1. monoclinic WTiSn2Se8 (space group C2/m, #12): r2SCAN meta-GGA density 5.926 g/cm³, mean distance to the nearest neighbour 2.582 Å, lattice constant a 13.07 Å, lattice constant b 7.822 Å, lattice constant c 7.213 Å, β of the conventional cell 123.2 °